Computed values

Task: estimate the HSE06 result for Li substituting for Pd in PtPd3Al3Ge in R3 (1 in 12).
Answer: near-Fermi-level density of states (DOS, window half-width ≈ 0.4 eV) 0.229 states/eV per atom

Task: estimate the PBEsol result for the (110) surface of CrMnAl2 in P4mm (4.1 Å film) (remark: doubtful).
Answer: near-Fermi-level density of states (DOS, window half-width ≈ 0.2 eV) 0.713 states/eV per atom, spin polarization around the Fermi energy -12.68 % and largest on-site spin moment 1.559 Bohr magnetons

Task: estimate the r2SCAN result for N_C in Zr₂TiC in #187 (on 1 of 8 sublattice sites).
Answer: substitution energy E_sub -1.9 eV

Task: estimate the r2SCAN result for the (11-20) surface of BaMgCu2 in R-3m (6.8 Å film).
Answer: average distance from each atom to its closest neighbor 2.700 angstrom, slab thickness between the outermost nuclei 4.912 angstrom and shortest interatomic distance 2.475 angstrom

Q: What does HISS give for Cd_Ni in SrLaNiO₄ in #107 (on 1 of 5 sublattice sites)?
A: The net magnetic moment of the simulation cell (spin only) is 3 Bohr magnetons and the largest on-site spin moment is 0.992 Bohr magnetons.

Q: What does r2SCAN give for the (001) facet of Eu₅Pd₂ in #15 (11.4 Å thick film)?
A: The workfunction is 2.8 eV.

Task: estimate the PBEsol result for a (110) film of MgAuIn (about 9 Å thick, with mercury in place of the outermost gold).
Answer: workfunction 4.2 eV

Task: estimate the r2SCAN result for the (100) facet of PtCu₃ in #139 (3.7 Å thick film).
Answer: average distance from each atom to its closest neighbor 2.515 angstrom, slab thickness between the outermost nuclei 1.830 angstrom and shortest interatomic distance 2.513 angstrom

Task: estimate the LDA result for V_Si× (next to 2 Si and 2 Sn) in Sn₅Ge₃Si₄ in #1 (24-atom supercell, elemental reference states) (remark: doubtful).
Answer: defect formation enthalpy ΔH_f 1.5 eV

Q: What does SevenNet-l3i5 (machine-learned potential) give for Sr2Au in Pnnm?
A: The G_VRH is 6.42 GPa, the modulus of elasticity (Hill average) is 17.74 GPa, the Poisson's ratio (Voigt–Reuss–Hill average) is 0.382, the v_L (polycrystal) is 2.676 km/s, the isotropic aggregate V_S is 1.171 km/s and the Debye temperature Θ_D from the average sound velocity is 111.5 K.

Q: What does PBEsol give for the (100) surface of Fe5Ga in C2/m (10.4 Å film)?
A: The magnetic moment is 1.9 μB/atom.

Task: estimate the PBEsol result for IrPdSi₂ in #11.
Answer: Debye temperature Θ_D from the average sound velocity 399.1 K